Calculations on the ligand transfer F* + ZrCl4 → Cl* + ZrFCl3, which hands Cl to a top Si atom (originally bonded to 3 O and 1 F) on alpha-cristobalite SiO₂ (101) surface bearing 4.9 F per square nanometre (1.63 nm² supercell) with rev-vdW-DF2//r²SCAN+rVV10 (remark: r2SCAN+rVV10 missed its lab check on barriers; a higher saddle may lie on the way) yield an intrinsic activation energy (relative to the adsorbed reactant) of 0.98 eV, a relative energy of the transition state, with the separated reactants as zero of 0.65 eV, a reverse activation energy from the adsorbed products of 0.73 eV and an effective barrier including desorption, defined as the largest rise from any state to a later state of 0.98 eV.